Calculated properties

an optimally tuned hybrid (PBE-based) run on triclinic CaAl2Si6O16 in No. 1 finished: calculated Eg^dir − Eg (optimally tuned hybrid) = 0.08 eV, optimally tuned short-range exact-exchange fraction = 39.8 %, Wannier spread Ω of the orbital used for tuning = 0.81 Å²
an optimally tuned hybrid (PBE-based, with a spin-orbit correction) run on cubic Li2CuSb (lithium copper antimonide) in No. 216 finished: calculated Eg^dir − Eg (optimally tuned hybrid) = 0.83 eV
an optimally tuned hybrid (PBE-based, with a spin-orbit correction) run on tetragonal Cu2MgSiTe4 in No. 121 finished: calculated Eg^dir − Eg (optimally tuned hybrid) = 0.10 eV
an optimally tuned hybrid (PBE-based, with a spin-orbit correction) run on monoclinic Zn3SeS2 in No. 9 finished: calculated Eg^dir − Eg (optimally tuned hybrid) = 0.00 eV
an optimally tuned hybrid (PBE-based, with a spin-orbit correction) run on monoclinic Cu3PSe3S in No. 8 finished: calculated Eg^dir − Eg (optimally tuned hybrid) = 0.11 eV
an optimally tuned hybrid (PBE-based, with a spin-orbit correction) run on tetragonal CuAl5S8 (copper aluminum sulfide) in No. 111 finished: calculated Eg^dir − Eg (optimally tuned hybrid) = 0.23 eV
an optimally tuned hybrid (PBE-based, with a spin-orbit correction) run on tetragonal ZnBeSe2 (zinc beryllium selenide) in No. 122 finished: calculated Eg^dir − Eg (optimally tuned hybrid) = 0.00 eV
an optimally tuned hybrid (PBE-based, with a spin-orbit correction) run on tetragonal Zr2TiO6 (zirconium titanium oxide) in No. 136 finished: calculated Eg^dir − Eg (optimally tuned hybrid) = 0.07 eV
an optimally tuned hybrid (PBE-based, with a spin-orbit correction) run on tetragonal Cu2BeSiS4 in No. 121 finished: calculated Eg^dir − Eg (optimally tuned hybrid) = 0.13 eV
an optimally tuned hybrid (PBE-based, with a spin-orbit correction) run on ZnAlON in Pmc21 finished: calculated Eg^dir − Eg (optimally tuned hybrid) = 0.43 eV
an optimally tuned hybrid (PBE-based) run on CaMg2F6 in C2/m finished: calculated Eg^dir − Eg (optimally tuned hybrid) = 0.01 eV, optimally tuned short-range exact-exchange fraction = 47.5 %, Wannier spread Ω of the orbital used for tuning = 0.59 Å²
an optimally tuned hybrid (PBE-based, with a spin-orbit correction) run on triclinic Na6GaNb3Si6O24 in No. 1 finished: calculated Eg^dir − Eg (optimally tuned hybrid) = 0.02 eV
an optimally tuned hybrid (PBE-based, with a spin-orbit correction) run on orthorhombic Ca2PbO4 (calcium lead oxide) in No. 55 finished: calculated Eg^dir − Eg (optimally tuned hybrid) = 0.25 eV
an optimally tuned hybrid (PBE-based, with a spin-orbit correction) run on stannite Cu2ZnSiTe4 in No. 121 finished: calculated Eg^dir − Eg (optimally tuned hybrid) = 0.13 eV
an optimally tuned hybrid (PBE-based, with a spin-orbit correction) run on monoclinic Rb2Mg2Te3 (rubidium magnesium telluride) in No. 15 finished: calculated Eg^dir − Eg (optimally tuned hybrid) = 0.00 eV
an optimally tuned hybrid (PBE-based, with a spin-orbit correction) run on rock-salt SrO in Fm-3m finished: calculated Eg^dir − Eg (optimally tuned hybrid) = 0.08 eV
an optimally tuned hybrid (PBE-based, with a spin-orbit correction) run on Ag2MgGeO4 in I-4 finished: calculated Eg^dir − Eg (optimally tuned hybrid) = 0.22 eV
an optimally tuned hybrid (PBE-based, with a spin-orbit correction) run on RaSi6N8 in Imm2 finished: calculated Eg^dir − Eg (optimally tuned hybrid) = 0.40 eV
an optimally tuned hybrid (PBE-based, with a spin-orbit correction) run on monoclinic Ag2InGaTe2Se2 in No. 5 finished: calculated Eg^dir − Eg (optimally tuned hybrid) = 0.00 eV
an optimally tuned hybrid (PBE-based) run on BeCN2 in I-4m2 finished: calculated Eg^dir − Eg (optimally tuned hybrid) = 0.53 eV, optimally tuned short-range exact-exchange fraction = 33.8 %, Wannier spread Ω of the orbital used for tuning = 1.14 Å²
an optimally tuned hybrid (PBE-based, with a spin-orbit correction) run on monoclinic Tl2PbZrS4 (thallium lead zirconium sulfide) in No. 15 finished: calculated Eg^dir − Eg (optimally tuned hybrid) = 0.95 eV
an optimally tuned hybrid (PBE-based, with a spin-orbit correction) run on tetragonal ZnBeO2 (zinc beryllium oxide) in No. 122 finished: calculated Eg^dir − Eg (optimally tuned hybrid) = 0.00 eV
an optimally tuned hybrid (PBE-based, with a spin-orbit correction) run on orthorhombic TlCaZrF7 (thallium calcium zirconium fluoride) in No. 63 finished: calculated Eg^dir − Eg (optimally tuned hybrid) = 0.05 eV
an optimally tuned hybrid (PBE-based, with a spin-orbit correction) run on monoclinic AgCdAlTe3 (silver cadmium aluminum telluride) in No. 9 finished: calculated Eg^dir − Eg (optimally tuned hybrid) = 0.00 eV
an optimally tuned hybrid (PBE-based, with a spin-orbit correction) run on monoclinic Cu2ZnSiS4 in No. 7 finished: calculated Eg^dir − Eg (optimally tuned hybrid) = 0.00 eV
an optimally tuned hybrid (PBE-based, with a spin-orbit correction) run on cubic In3AlP4 (indium aluminum phosphide) in No. 215 finished: calculated Eg^dir − Eg (optimally tuned hybrid) = 0.00 eV
an optimally tuned hybrid (PBE-based, with a spin-orbit correction) run on BaYCuS3 in Cmcm finished: calculated Eg^dir − Eg (optimally tuned hybrid) = 0.29 eV
an optimally tuned hybrid (PBE-based) run on calcite (CaCO3) finished: calculated Eg^dir − Eg (optimally tuned hybrid) = 0.24 eV, optimally tuned short-range exact-exchange fraction = 36.3 %, Wannier spread Ω of the orbital used for tuning = 1.62 Å²
an optimally tuned hybrid (PBE-based, with a spin-orbit correction) run on Cd2ZrO4 in P4322 finished: calculated Eg^dir − Eg (optimally tuned hybrid) = 0.00 eV
an optimally tuned hybrid (PBE-based, with a spin-orbit correction) run on orthorhombic Ga2AlN3 (gallium aluminum nitride) in No. 36 finished: calculated Eg^dir − Eg (optimally tuned hybrid) = 0.00 eV
an optimally tuned hybrid (PBE-based) run on orthorhombic NdTbS3 (neodymium terbium sulfide) in No. 62 (remark: 4f levels left out) finished: calculated Eg^dir − Eg (optimally tuned hybrid) = 0.00 eV, optimally tuned short-range exact-exchange fraction = 30.4 %, Wannier spread Ω of the orbital used for tuning = 2.48 Å²
an optimally tuned hybrid (PBE-based, with a spin-orbit correction) run on orthorhombic LaOS in No. 64 finished: calculated Eg^dir − Eg (optimally tuned hybrid) = 0.59 eV